First-principles data

monoclinic hafnium(IV) oxide [No. 14], W-S pair (W_Hf–S_O), charge -1, spin 3/2, on the O site with 3 Hf at a mean 2.08 Å, about C1 symmetry, nucleus: W with 5 O at 2.02 to 2.20 Å and 1 S at 2.29 Å, part of the defect and with the most spin
functional: r²SCAN on HSE06 geometries
remark: transition-metal guests' couplings missed their lab check; the orbital term is left out, and may be large; the isotropic part lacks core polarization; in a test radical the isotropic part was over 25% off the all-electron value
axial part b of the tungsten-183 hyperfine interaction (A∥ = a_iso + 2b): 1.24 MHz

HfZrO4 (hafnium zirconate) [No. 7], W-Sr pair (W_Hf–Sr_Hf), polar orthorhombic phase, Hf and Zr in alternate (001) planes, charge +1, spin 1/2, about C1 symmetry, nucleus: W with 7 O at 1.77 to 2.30 Å, part of the defect, 3.77 Å from the atom with the most spin
functional: PBEsol on HSE06 geometries
remark: transition-metal guests' couplings missed their lab check; this charge is never the stable one; the isotropic part lacks core polarization
axial part b of the tungsten-183 hyperfine interaction (A∥ = a_iso + 2b): 0.02 MHz

wurtzite GaN [P63mc], W on Ga's site, charge +1, spin 1, about C3v symmetry, nucleus: W with 4 N at 1.98 to 2.03 Å, part of the defect and with the most spin
functional: r²SCAN on HSE06 geometries
remark: transition-metal guests' couplings missed their lab check; the orbital term is left out, and may be large; the isotropic part lacks core polarization; in a test radical the isotropic part was over 25% off the all-electron value
axial part b of the tungsten-183 hyperfine interaction (A∥ = a_iso + 2b): 4.35 MHz